DFT results

Q: What does HSE06 give for tetragonal AlCdCuTe3 (I-42d)?
A: The calculated VBM–CBM gap is 1.83 eV.

Task: estimate the r2SCAN result for rhombohedral GaInMgO4 (R3m).
Answer: calculated VBM–CBM gap 2.76 eV

Task: estimate the HSE06 result for antifluorite diberyllium carbide.
Answer: calculated VBM–CBM gap 1.91 eV

Q: What does HSE06 give for rhombohedral Ca3GaB3O9 (R-3)?
A: The calculated VBM–CBM gap is 6.56 eV.

Q: What does HSE06 give for tetragonal PbBa3Cl4F4 (P4mm)?
A: The calculated VBM–CBM gap is 5.55 eV.

Q: What does r2SCAN give for monoclinic Mg2Rb2S3 (C2/m)?
A: The calculated VBM–CBM gap is 2.86 eV.

Q: What does r2SCAN give for SrB2S4 (P21/c)?
A: The calculated VBM–CBM gap is 3.12 eV.

Task: estimate the r2SCAN result for tetragonal NbRuO4 (I4_1md).
Answer: calculated VBM–CBM gap 0.00 eV

Q: What does HSE06 give for hexagonal tripotassium antimonide (K3Sb) (P6_3/mmc)?
A: The calculated VBM–CBM gap is 0.94 eV.
In experiments on it, the band gap is 1.1 eV (hexagonal, Na3As type, n-type).

Q: What does r2SCAN give for monoclinic Cr5Te8?
A: The calculated VBM–CBM gap is 0.00 eV.

Task: estimate the HSE06 result for orthorhombic CrCoLiO4 (Imma).
Answer: calculated VBM–CBM gap 2.05 eV

Q: What does DD-r2SCANH with spin-orbit coupling give for monoclinic Ga2Si2O7 (C2/c)?
A: The calculated VBM–CBM gap is 8.01 eV.